First-principles data

compound	system	method	remark	Fermi contact hyperfine constant of ⁷⁵As [MHz]	⁷⁵As anisotropic HFCC (A∥ − A_iso)/2 [MHz]
GaAs (gallium monoarsenide)	O_As–V_Ga, charge -1, spin 1/2, about Cs symmetry, nucleus: As with 3 Ga at 2.43 to 2.47 Å, with the most spin, mean of 2 alike	DD-PBE0 on HSE06 geometries	the isotropic part lacks core polarization	331	76.2